Computed values

Calculations on cubic CaCu$_{3}$Ga$_{2}$Ta$_{2}$O$_{12}$ [Pn$\bar{3}$] with DFT (r2SCAN) yield an effective mass of electrons of 11.00 m_0.
Calculations on Tl2PaBr4Cl2 [C2/m] with r²SCAN+rVV10 yield an effective mass of electrons of 6.50 m_0.
With r²SCAN+rVV10, we obtain for monoclinic NaBa$_{2}$AcTe$_{4}$ (sodium barium actinium telluride) [P2/m] an effective mass of electrons of 0.42 m_0.
With r²SCAN+rVV10, we obtain for rhombohedral lithium tin trichloride [R3c] an effective mass of electrons of 1.00 m_0.
Calculations on Na8HfP4 [Fd-3m] with DFT (r2SCAN) yield an effective mass of electrons of 0.63 m_0.
Calculations on Fe5Ti3O12 [P1] with r²SCAN+U yield an effective mass of electrons of 40.00 m_0.
Calculations on NaTlZn2F6 [P4/mmm] with DFT (r2SCAN) yield an effective mass of electrons of 0.61 m_0.
With r²SCAN+rVV10, we obtain for monoclinic boron disulfide [P2$_{1}$/c] an effective mass of electrons of 1.40 m_0.
Calculations on orthorhombic La$_{3}$MoO$_{7}$ (lanthanum molybdenum oxide) [P2$_{1}$2$_{1}$2$_{1}$] with r²SCAN+U yield an effective mass of electrons of 6.70 m_0.
Calculations on monoclinic AgBi$_{2}$F$_{8}$ (silver bismuth fluoride) [C2/m] with DFT (r2SCAN) yield an effective mass of electrons of 3.20 m_0.
With r²SCAN+U, we obtain for CsLuFeO3 [Cmcm] an effective mass of electrons of 0.92 m_0.
Calculations on rhombohedral Ba$_{2}$LaSbO$_{6}$ [R$\bar{3}$] with DFT (r2SCAN) yield an effective mass of electrons of 0.73 m_0.
With DFT (r2SCAN), we obtain for triclinic Ti$_{2}$ON$_{2}$ [P1] an effective mass of electrons of 1.00 m_0.
With r²SCAN+rVV10, we obtain for orthorhombic Cs$_{2}$P$_{3}$ (cesium phosphide) [Fddd] an effective mass of electrons of 1.50 m_0.
Calculations on monoclinic Ag$_{2}$PbGeF$_{8}$ [P2/m] with DFT (r2SCAN) yield an effective mass of electrons of 0.86 m_0.
With r²SCAN+U, we obtain for monoclinic Sr$_{4}$Bi$_{4}$Mn$_{2}$Nb$_{4}$O$_{23}$ [C2/m] an effective mass of electrons of 0.53 m_0.
Calculations on tetragonal ordered Mg$_{0.75}$Cd$_{0.125}$Zn$_{0.125}$O [P4/mmm] with DFT (r2SCAN) yield an effective mass of electrons of 0.35 m_0.
Calculations on trigonal Cs$_{2}$RbH$_{3}$ (cesium rubidium hydride) [P$\bar{3}$m1] with r²SCAN+rVV10 yield an effective mass of electrons of 0.49 m_0.
Calculations on orthorhombic barium thiosilicate [Pnma] with r²SCAN+rVV10 yield an effective mass of electrons of 0.76 m_0.
Calculations on orthorhombic NaAgPuSe$_{3}$ (sodium silver plutonium selenide) [Cmcm] with r²SCAN+rVV10 yield an effective mass of electrons of 8.00 m_0.
With DFT (r2SCAN), we obtain for cubic Ba$_{2}$PaVO$_{6}$ (barium protactinium vanadium oxide) [Fm$\bar{3}$m] an effective mass of electrons of 2.00 m_0.
Experiment gives BaO (phase not stated) an electron mass of 0.86 m_e (500 to 700 K, polaron, Hall mobility). Calculations on rocksalt barium oxide [Fm$\bar{3}$m] with DFT (r2SCAN) yield an effective mass of electrons of 0.51 m_0.
With r²SCAN+rVV10, we obtain for monoclinic Na$_{3}$NdHo$_{2}$Se$_{6}$ (sodium neodymium holmium selenide) [C2/m] an effective mass of electrons of 0.50 m_0.
Calculations on Cs2TiI2Br4 [I4/mmm] with r²SCAN+rVV10 yield an effective mass of electrons of 2.60 m_0.